With r2SCAN, we obtain for Mn diffusion in the fcc Rh matrix, away from grain boundaries (remark: this method missed its lab check) an Em of the substitutional Mn–Rh vacancy pair of 1.85 eV.